DFT results

r2SCAN+rVV10 predicts that C6H4Cl2CoN2 (space group Pnma) has an occupation n_3d per Co atom of 7.3, a mean energy of the filled cobalt 3d states measured from the valence band edge of -2.05 eV, an occupation n_2p per C atom of 2.6, a mean energy of the filled carbon 2p states measured from the valence band edge of -5.53 eV, an occupation n_2p per N atom of 3.4 and a mean energy of the filled nitrogen 2p states measured from the valence band edge of -4.14 eV.
DFT-HSE06 predicts that Cu3NbTeSe3 (space group R3m) has a calculated E_gap of 1.92 eV.
DFT-r2SCAN predicts that Y5Co4Si10 (space group P4/mbm) has an occupation n_4d per Y atom of 2.3, an EF-referenced center of mass of the occupied Y 4d partial DOS of -2.87 eV, an occupation n_3d per Co atom of 8.0, an EF-referenced center of mass of the occupied Co 3d partial DOS of -1.87 eV, an occupation n_3p per Si atom of 2.8 and an EF-referenced center of mass of the occupied Si 3p partial DOS of -3.30 eV.
r2SCAN+rVV10 predicts that ScInS3 (space group P2_1/m) has a hole effective mass at 2° from the c* axis of 0.37 m₀, a mh* (∥ b) of 2.1 m₀ and an effective mass of holes at 2° to the a-axis of 2.3 m₀.
r2SCAN+rVV10 shifted to the HSE06 gap predicts that KTlRuCl6 (space group C2) has a calculated absorption onset relative to the band gap of 0.06 eV, an energy at which direct absorption first reaches 10 per micrometre of 1.74 eV, an optical absorption coefficient for vertical transitions at a wavelength of 589 nm of 0.016 per μm and an ideal solar conversion efficiency of a 0.5 micron thick PV cell without phonon-assisted absorption of 22.0 %.
r2SCAN+rVV10 gives KCoUTe3 (space group Cmcm) an unsigned on-site spin magnetic moment (Co, w/ SOC) of 2.02 Bohr magnetons and an unsigned on-site spin magnetic moment (U, w/ SOC) of 2.13 Bohr magnetons.
DFT-r2SCAN gives BaAg6In12 (space group R-3m) an occupation n_5p per Ba atom of 6.0, an EF-referenced center of mass of the occupied Ba 5p partial DOS of -14.69 eV, an occupation n_4d per Ag atom of 9.7, an EF-referenced center of mass of the occupied Ag 4d partial DOS of -5.49 eV, an occupation n_5s per In atom of 1.3 and an EF-referenced center of mass of the occupied In 5s partial DOS of -5.36 eV.
r2SCAN+U+rVV10 predicts that KCuMnCl5 (space group C2/c) has a principal component of the electric field gradient at the potassium site of 1.74 ×10²¹ V/m², a ηQ(K) of 0.16, a magnitude of e²qQ/h at the K site of 2.54 MHz, a K NQR frequency ν_NQR (highest line) of 1.28 MHz, a principal component of the electric field gradient at the copper site of -14.3 ×10²¹ V/m² and a ηQ(Cu) of 0.00.
r2SCAN+rVV10 predicts that Hf3VTe8 (space group R-3m) has a magnetic moment at the V site of 1.93 Bohr magnetons.
DFT-r2SCAN predicts that FeIr6Ga (space group P4/mmm) has a resistivity–mean free path product along the worst axis of 9.71 ×10⁻¹⁶ Ω m² and a spin polarization of the current of 6 %.
DFT-r2SCAN predicts that MgAu4Zn2In (space group R-3m) has a position of the reflectivity dip of 630 nm and a dip reflectivity R_dip of 77 %.
DFT-r2SCAN predicts that Y2Pt3GaAl4 (space group P-4m2) has an intensity reflection coefficient at 450 nm of 46 %, an intensity reflection coefficient at 550 nm of 54 %, an intensity reflection coefficient at 633 nm of 66 % and an intensity reflection coefficient at 650 nm of 67 %.
r2SCAN+U predicts that BiIn2CrO6 (space group R3) has a me* (∥ ab) of 1.2 m₀ and an electron effective mass along c of 0.99 m₀.
DFT-HSE06 gives Li2VO(SO4)2 (space group I4cm) a calculated E_gap of 4.71 eV.
DFT-r2SCAN gives TiTa (space group P4/nmm) an unscreened Drude ħω_p of 4.98 eV, a lowest bulk plasmon energy of 9.81 eV, a localized surface plasmon resonance quality factor −ε1/ε2 at 633 nm of 0.47, a solar-weighted absorptance of an optically thick sample of 37 %, a daylight transmission at 10 nm thickness of 38 % and an average interband dielectric loss factor ε″ over the 800–2500 nm band of 45.
DFT-r2SCAN predicts that Ba11In6O3 (space group I4/mcm) has a modulus of rigidity of 19.4 GPa, a Young's modulus of 48.7 GPa, a Poisson coefficient of 0.25, a density of 5.56 g/cm3, a hydrostatic bulk modulus of 32.9 GPa and a universal elastic anisotropy index of 0.02.